Simulation summary

[r2SCAN+rVV10] tetragonal (P42/nmc) Hf0.5Zr0.5O2 with Al on 3.12% of the cation sites, Sc on 3.12% of the cation sites and compensating vacancies on 1.56% of the O sites, stress-free, one quasi-random Hf15Zr15AlScO63 cell (remark: the tetragonal cell is distorted, and is tetragonal only on average): effective CN of Al = 4.0, average first-shell bond length of Al = 1.811 Å, effective CN of Hf = 6.6, average first-shell bond length of Hf = 2.128 Å, effective CN of Zr = 6.6, average first-shell bond length of Zr = 2.148 Å
[r2SCAN+rVV10] (Ca, Hf)-codoped AlN in the rocksalt structure (4.17% and 4.17% of cation sites, respectively), cell and ions relaxed to zero stress, single Al44Ca2Hf2N48 SQS cell: effective CN of Al = 5.9, average first-shell bond length of Al = 2.034 Å, effective CN of Hf = 6.0, average first-shell bond length of Hf = 2.134 Å, effective CN of Ca = 6.0, average first-shell bond length of Ca = 2.227 Å
[r2SCAN+rVV10] sphalerite-type AlN with Mg and Si occupying 16.7% and 16.7% of the cation sublattice, respectively, cell and ions relaxed to zero stress, single Al32Mg8Si8N48 SQS cell: effective CN of Al = 3.9, average first-shell bond length of Al = 1.887 Å, effective CN of Si = 3.9, average first-shell bond length of Si = 1.772 Å, effective CN of Mg = 3.9, average first-shell bond length of Mg = 2.027 Å
[r2SCAN+rVV10] Sc-doped zinc-blende AlN (29.2% of cations replaced), cell and ions relaxed to zero stress, single Al34Sc14N48 SQS cell: effective CN of Al = 4.0, average first-shell bond length of Al = 1.910 Å, effective CN of Sc = 4.0, average first-shell bond length of Sc = 2.067 Å, effective CN of N = 3.8, average first-shell bond length of N = 1.942 Å
[r2SCAN+rVV10] layered hexagonal phase of AlN containing magnesium at 16.7% and tantalum at 8.33% of the cation sites, constrained to stay flat, epitaxially strained to the (0001) plane of the wurtzite phase at +1% biaxial strain, single Al36Mg8Ta4N48 SQS: effective CN of Al = 3.8, average first-shell bond length of Al = 1.865 Å, effective CN of Mg = 4.3, average first-shell bond length of Mg = 2.000 Å, effective CN of Ta = 4.3, average first-shell bond length of Ta = 1.958 Å
[r2SCAN+rVV10] monoclinic (P21/c) Hf0.5Zr0.5O2 with Al on 3.12% of cation sites and F on 1.56% of anion sites, cell and ions relaxed to zero stress, single Zr16Hf15AlO63F SQS cell: effective CN of Al = 5.2, average first-shell bond length of Al = 1.925 Å, effective CN of Hf = 6.7, average first-shell bond length of Hf = 2.126 Å, effective CN of Zr = 6.6, average first-shell bond length of Zr = 2.136 Å
[r2SCAN+rVV10] wurtzite Al0.67Sc0.33N with Mg on 2.08% of the cation sites and O on 2.08% of the anion sites, cell and ions relaxed to zero stress, single Al31Sc16MgN47O SQS cell: effective CN of Al = 4.0, average first-shell bond length of Al = 1.906 Å, effective CN of Sc = 4.0, average first-shell bond length of Sc = 2.072 Å, effective CN of Mg = 4.0, average first-shell bond length of Mg = 2.044 Å
[r2SCAN+rVV10] B-substituted wurtzite Al0.75Sc0.25N (12.5% cation-site substitution), cell and ions relaxed to zero stress, single Al30Sc12B6N48 SQS cell: effective CN of Al = 4.0, average first-shell bond length of Al = 1.895 Å, effective CN of B = 3.1, average first-shell bond length of B = 1.526 Å, effective CN of Sc = 4.0, average first-shell bond length of Sc = 2.085 Å
[r2SCAN+rVV10] cation-deficient rocksalt Al0.75Sc0.25N with 12.5% Ge and 4.17% compensating vacancies on the cation sublattice, cell and ions relaxed to zero stress, single Al28Sc12Ge6N48 SQS cell: effective CN of Al = 5.8, average first-shell bond length of Al = 2.052 Å, effective CN of Sc = 5.8, average first-shell bond length of Sc = 2.158 Å, effective CN of Ge = 5.3, average first-shell bond length of Ge = 2.008 Å
[r2SCAN+rVV10] wurtzite AlN with Be on 8.33% of the cation sites and Hf on 8.33% of the cation sites, stress-free, one quasi-random Al40Be4Hf4N48 cell: effective CN of Al = 4.0, average first-shell bond length of Al = 1.891 Å, effective CN of Be = 3.9, average first-shell bond length of Be = 1.837 Å, effective CN of Hf = 4.0, average first-shell bond length of Hf = 2.027 Å
[r2SCAN+rVV10] wurtzite AlN with Ca on 8.33% of the cation sites and O on 8.33% of the anion sites, cell and ions relaxed to zero stress, single Al44Ca4N44O4 SQS cell: effective CN of Al = 4.0, average first-shell bond length of Al = 1.890 Å, effective CN of Ca = 4.1, average first-shell bond length of Ca = 2.226 Å, effective CN of N = 3.8, average first-shell bond length of N = 1.896 Å
[r2SCAN+rVV10] AlN in the flat-layer P6_3/mmc-type hexagonal structure (planarity imposed), 33.3% of cation sites occupied by In, epitaxially strained to the (0001) plane of the wurtzite phase at -1% biaxial strain, single Al32In16N48 SQS: effective CN of Al = 3.3, average first-shell bond length of Al = 1.809 Å, effective CN of In = 3.3, average first-shell bond length of In = 2.031 Å, effective CN of N = 3.0, average first-shell bond length of N = 1.848 Å
[r2SCAN+rVV10] wurtzite AlN, (0001) film at -1% biaxial strain: effective CN of Al = 4.0, average first-shell bond length of Al = 1.879 Å, effective CN of N = 4.0, average first-shell bond length of N = 1.879 Å
[r2SCAN+rVV10] wurtzite Al0.75Sc0.25N with 4.17% of the anions replaced by As, cell and ions relaxed to zero stress, single Al36Sc12N46As2 SQS cell: effective CN of Al = 3.8, average first-shell bond length of Al = 1.905 Å, effective CN of Sc = 3.9, average first-shell bond length of Sc = 2.096 Å, effective CN of N = 3.8, average first-shell bond length of N = 1.934 Å
[r2SCAN+rVV10] wurtzite AlN with Mg on 25% of the cation sites and Ta on 12.5% of the cation sites, (0001) film at 0% biaxial strain, one quasi-random Al30Mg12Ta6N48 cell: effective CN of Al = 3.9, average first-shell bond length of Al = 1.897 Å, effective CN of Ta = 3.9, average first-shell bond length of Ta = 1.947 Å, effective CN of Mg = 3.9, average first-shell bond length of Mg = 2.042 Å
[r2SCAN+rVV10] La-substituted wurtzite Al0.75Sc0.25N (8.33% cation-site substitution), (0001) epitaxial film, +1% biaxial strain, alloy modeled by one Al32Sc12La4N48 SQS: effective CN of Al = 3.9, average first-shell bond length of Al = 1.920 Å, effective CN of La = 4.1, average first-shell bond length of La = 2.335 Å, effective CN of Sc = 4.0, average first-shell bond length of Sc = 2.103 Å
[r2SCAN+rVV10] sphalerite-type AlN with Zn and Zr occupying 16.7% and 16.7% of the cation sublattice, respectively, cell and ions relaxed to zero stress, single Al32Zn8Zr8N48 SQS cell: effective CN of Al = 4.0, average first-shell bond length of Al = 1.899 Å, effective CN of Zr = 4.0, average first-shell bond length of Zr = 2.058 Å, effective CN of Zn = 3.9, average first-shell bond length of Zn = 2.042 Å
[r2SCAN+rVV10] Al-doped monoclinic HfO2 (P21/c) with Al on 6.25% of cation sites and charge-compensating vacancies on 1.56% of O sites, lattice-matched to the polar phase's (001) plane under +1% biaxial strain, own minimum-energy orientation, cation disorder from a single Hf30Al2O63 SQS: effective CN of Al = 5.2, average first-shell bond length of Al = 1.915 Å, effective CN of Hf = 6.6, average first-shell bond length of Hf = 2.111 Å, effective CN of O = 3.3, average first-shell bond length of O = 2.099 Å
[r2SCAN+rVV10] Al,Ta-codoped polar orthorhombic HfO2 (Pca2₁) with 12.5% Al and 12.5% Ta on the cation sites, cell and ions relaxed to zero stress, single Hf24Al4Ta4O64 SQS cell: effective CN of Al = 5.4, average first-shell bond length of Al = 1.931 Å, effective CN of Hf = 6.4, average first-shell bond length of Hf = 2.110 Å, effective CN of Ta = 6.1, average first-shell bond length of Ta = 2.016 Å
[r2SCAN+rVV10] layered hexagonal (held flat) AlN with Hf on 6.25% of the cation sites and compensating vacancies on 2.08% of the cation sites, stress-free, one quasi-random Al44Hf3N48 cell: effective CN of Al = 4.5, average first-shell bond length of Al = 1.944 Å, effective CN of Hf = 4.9, average first-shell bond length of Hf = 2.065 Å, effective CN of N = 4.4, average first-shell bond length of N = 1.951 Å
[r2SCAN+rVV10] wurtzite AlN with Li on 4.17% of the cation sites and Hf on 8.33% of the cation sites, stress-free, one quasi-random Al42Hf4Li2N48 cell: effective CN of Al = 4.0, average first-shell bond length of Al = 1.894 Å, effective CN of Hf = 4.0, average first-shell bond length of Hf = 2.031 Å, effective CN of Li = 3.9, average first-shell bond length of Li = 2.035 Å
[r2SCAN+rVV10] rock salt Al0.67Sc0.33N with Ca on 8.33% of the cation sites and O on 8.33% of the anion sites, stress-free, one quasi-random Al28Sc16Ca4N44O4 cell: effective CN of Al = 5.5, average first-shell bond length of Al = 2.059 Å, effective CN of Sc = 5.8, average first-shell bond length of Sc = 2.178 Å, effective CN of Ca = 5.8, average first-shell bond length of Ca = 2.284 Å
[r2SCAN+rVV10] Ca-doped rocksalt Al0.67Sc0.33N with 6.25% cation substitution and charge-compensating vacancies on 2.08% of the nitrogen sites, cell and ions relaxed to zero stress, single Al29Sc16Ca3N47 SQS cell: effective CN of Al = 5.5, average first-shell bond length of Al = 2.065 Å, effective CN of Sc = 5.7, average first-shell bond length of Sc = 2.173 Å, effective CN of Ca = 5.5, average first-shell bond length of Ca = 2.283 Å
[r2SCAN+rVV10] wurtzite-structure AlN containing 16.7 at.% calcium and 16.7 at.% titanium relative to total cations, (0001) epitaxial film, 0% biaxial strain, alloy modeled by one Al32Ca8Ti8N48 SQS: effective CN of Al = 3.9, average first-shell bond length of Al = 1.903 Å, effective CN of Ca = 4.0, average first-shell bond length of Ca = 2.273 Å, effective CN of Ti = 3.8, average first-shell bond length of Ti = 1.924 Å